Simulation summary

tetragonal As4 Ge1 Hg2 Si1 in I-4, #82, ε_[001] = -2%, uniaxial by B1WC => volume per atom 24.0 A^3/atom